GGA-PBEsol run on double perovskite EuBa2SbO6 finished: local spin moment on Eu = 5.90 Bohr magnetons
r²SCAN run on tetragonal ZnEu2Ge2OS6 [P-421m, tetragonal] finished: local spin moment on Eu = 6.78 Bohr magnetons
vdW-DF2 run on trigonal Zn2EuP2 [P-3m1, trigonal] finished: local spin moment on Eu = 6.77 Bohr magnetons
AM05 run on monoclinic Eu2O6S [C2/c, monoclinic] finished: local spin moment on Eu = 6.02 Bohr magnetons, local spin moment on O = 0.24 Bohr magnetons
HSE06 run on EuSe2 [I4/mcm] finished: local spin moment on Eu = 6.93 Bohr magnetons
HSE06+D3 run on orthorhombic In2Eu3P4 [Pnnm, orthorhombic] finished: local spin moment on Eu = 6.88 Bohr magnetons
r²SCANh run on cubic EuF2 finished: local spin moment on Eu = 6.81 Bohr magnetons
vdW-DF2 run on monoclinic EuKSiS4 [P21, monoclinic] finished: local spin moment on Eu = 6.42 Bohr magnetons
RPBE run on zircon-type VEuO4 finished: local spin moment on Eu = 6.07 Bohr magnetons
GGA-PBE run on orthorhombic Ga2EuSe4 [Fddd, orthorhombic] finished: local spin moment on Eu = 6.84 Bohr magnetons
revPBE+D3 run on cubic EuO [Fm-3m, cubic] finished: local spin moment on Eu = 6.58 Bohr magnetons [experiment: ordered moment = 6.9 μB (rock salt, for Eu)]
HSEsol run on EuPO4 [P21/c] finished: local spin moment on Eu = 5.91 Bohr magnetons
rev-vdW-DF2 run on KEuGeS4 [P21] finished: local spin moment on Eu = 6.40 Bohr magnetons
GGA-PBEsol run on orthorhombic ZnEuGeS4 [Fddd, orthorhombic] finished: local spin moment on Eu = 6.68 Bohr magnetons
GGA-PBE run on cubic EuB6 [Pm-3m, cubic] finished: local spin moment on Eu = 6.67 Bohr magnetons
HSE06+D3 run on EuCdGeSe4 [Ama2] finished: local spin moment on Eu = 6.92 Bohr magnetons
GGA-PBE run on EuMnO3 [Pnma] finished: local spin moment on Eu = 6.26 Bohr magnetons, local spin moment on Mn = 2.78 Bohr magnetons
PBE0 run on orthorhombic CdEuGeS4 [Ama2, orthorhombic] finished: local spin moment on Eu = 6.92 Bohr magnetons
HSE06+D3 run on rock-salt EuS finished: local spin moment on Eu = 6.87 Bohr magnetons
r²SCAN run on skutterudite Os4EuSb12 finished: local spin moment on Eu = 6.86 Bohr magnetons, local spin moment on Os = 0.14 Bohr magnetons
optB86b-vdW run on K2EuGeSe5 [P21/c] finished: local spin moment on Eu = 6.72 Bohr magnetons
r²SCAN+D4 run on EuRu4Sb12 [Im-3] finished: local spin moment on Eu = 6.87 Bohr magnetons
r²SCAN run on orthorhombic Eu3Sb4S9 [Pnma, orthorhombic] finished: local spin moment on Eu = 6.81 Bohr magnetons
LDA run on monoclinic EuK2SiSe5 [P21/c, monoclinic] finished: local spin moment on Eu = 6.71 Bohr magnetons
BEEF-vdW run on tetragonal IrEuGe3 [I4mm, tetragonal] finished: local spin moment on Eu = 6.78 Bohr magnetons
revPBE run on hexagonal AuEuSb [P63/mmc, hexagonal] finished: local spin moment on Eu = 6.88 Bohr magnetons
B3LYP run on orthorhombic EuLiPSe4 [Ama2, orthorhombic] finished: local spin moment on Eu = 6.92 Bohr magnetons
r²SCAN+D3 run on rock-salt EuTe finished: local spin moment on Eu = 6.89 Bohr magnetons [experiment: ordered moment = 6.94 μB (NaCl type, for Eu, extrapolated to 0 K)]
HSE06 run on BaEu2ZnO5 [Pnma] finished: local spin moment on Eu = 5.90 Bohr magnetons
RPBE run on Eu3S4 [I-43d] finished: local spin moment on Eu = 6.46 Bohr magnetons
PBE0 run on cubic Eu [Im-3m, cubic] finished: local spin moment on Eu = 7.27 Bohr magnetons [experiment: Eu (bcc, Im-3m): ordered moment = 5.9 μB (for Eu, helicoidal structure)]
GGA-PBE run on EuTiO3 [Pm-3m] finished: local spin moment on Eu = 6.61 Bohr magnetons